DFT results

With DFT-PBE, we obtain for hcp Fe (+2.25% biaxial strain in the (10-10) plane) (remark: doubtful) a DOS near E_F (about ±0.2 eV) of 1.369 states/eV per atom, a mean carrier speed at the Fermi energy of 3.418 10⁵ m/s, an energy relative to the unstrained structure of 18.39 meV per atom and a mean in-plane normal stress in the tension-positive convention of 12.55 GPa.
With GW (G₀W₀@PBE), we obtain for tetragonal BiAlO3 (P4mm, No. 99) a theoretical E_g^dir of 3.368 eV.